DFT results

TaWCr₂ (#225)
functional: r²SCAN
density of states within about 0.4 eV of the Fermi level: 0.598 states/eV per atom

Hf₄InN₃ (#194), neutral Hᵢ center, 48-atom supercell, referenced to the pure elements
functional: PET-MAD-S 1.6 (machine-learned potential)
formation energy: -0.1 eV

Y₇Pd₂S₂(010) surface (#44), film thickness 22.3 Å
functional: HSE
remark: doubtful: it includes the strain energy of another functional's geometry
surface energy: 1.4 J/m²

PbZrO3 (Pbam), P substituting for O (site 5 of 5), 1 in 24
functional: HISS
calculated gap between filled and empty levels: 1.288 eV
net spin moment of the cell: 1 μB
largest spin moment on one atom: 0.503 μB